First-principles data

According to LDA, Heusler AlPd₂Sc has an energy of formation of -0.99 eV/atom.

According to r²SCAN+rVV10, tetragonal Pb₂Ca (I4₁/amd, tetragonal) has an energy of formation of -0.46 eV/atom.

At the r²SCAN level, trigonal Pt₆La₂Si (P3̄m1, trigonal) shows an energy of formation of -1.08 eV/atom.

According to r²SCAN, orthorhombic CoFeSi (Pnma, orthorhombic) has an energy of formation of -0.26 eV/atom.